Simulation summary

ordered Al₀.₂₅Ga₀.₇₅Sb [P-43m] was studied in r2SCAN+rVV10, where its mixing enthalpy with respect to F-43m GaSb and F-43m AlSb equals 3.382 meV per atom.

Within HSE, AlGaSb2 [P-4m2] (remark: doubtful: it includes the strain energy of another functional's geometry) is found to have a mixing enthalpy with respect to F-43m GaSb and F-43m AlSb of 2.010 meV per atom.